Computed values

LiMnAs (P4/nmm) by PBEsol (remark: not the ground state) => magnetic moment 0.52 μB per atom
CoPdNi (P3m1), (11-20) surface, 5.2 Å film by revPBE => magnetic moment 0.98 μB per atom
Ru3Co (100) (Imm2), film 4.0 angstroms in thickness by PBE => magnetic moment 0.46 μB per atom
Cd2ZnCuGe2O8 (Pm) by PBEsol => magnetic moment 0.07 μB per atom